First-principles data

We ran r2SCAN+rVV10 on the band of the umbrella of CH3 bonded to Si (9 modes per cell) on amorphous SiO2 surface with 2.1 trimethylsiloxy and 2.1 OH groups per nm² (1.5 nm² cell) (remark: such values missed their lab check in r2SCAN+rVV10; one small patch, and a learned potential made the glass) and found that its position of the band's lowest-lying mode in the harmonic approximation is 1261 cm^-1, its harmonic vibrational frequency of the band's highest mode is 1280 cm^-1, its harmonic infrared absorption frequency for surface-normal polarisation is 1274 cm^-1 and its IR frequency in the harmonic approximation, with the E-field along the surface is 1268 cm^-1.
When the band of the rock of CH3 bonded to N (mixed with the antisymmetric deformation of CH3 bonded to N; the highest in wavenumber of 3 such; 2 modes per cell) at the reacting site after the step N-H* + SiMe2(NMe2)2 → N-SiMe(NMe2)2* + CH4 on β-Si3N4(0001) (NH2: 6.0 nm⁻², NH: 6.0 nm⁻²) (1.5 nm² cell) is calculated with r2SCAN+rVV10 (remark: such values missed their lab check in r2SCAN+rVV10; the product may have lower forms), the position of the band's lowest-lying mode in the harmonic approximation is 1299 cm^-1 and the harmonic vibrational frequency of the band's highest mode is 1305 cm^-1.